Formula; System; Method; Remark; Result
Cl/Si(100)-p(2×2) (single adatom, clean surface with buckled dimers); -; transition-state theory on PBEsol with r2SCAN+rVV10's prefactor; the same calculation in r2SCAN+rVV10 missed its lab check on barriers; "rate per path of hopping in the second easiest direction (25 °C) 6.6e-09 s⁻¹; rate per path of hopping in the second easiest direction (100 °C) 0.00010 s⁻¹; rate per path of hopping in the second easiest direction (250 °C) 6.0 s⁻¹; rate per path of hopping in the second easiest direction (400 °C) 2700 s⁻¹"
Si dangling bond back-bonded to two N and one O near the Si₄O₅N₂/Si(001) interface; 4.1 Å into the amorphous Si4O5N2 from interface 1, total charge 0, reaction: Si-H + HCl → Si-Cl + H2; HSE; "one path at one site in one model; not checked against measurements"; "energy of the initial state relative to the neutral passivated site alone and HCl in the gas 0.69 eV; energy of the transition state relative to the neutral passivated site alone and HCl in the gas 1.37 eV; energy of the final state relative to the neutral passivated site alone and HCl in the gas 0.71 eV; reaction energy from separated reactants to separated products 0.62 eV"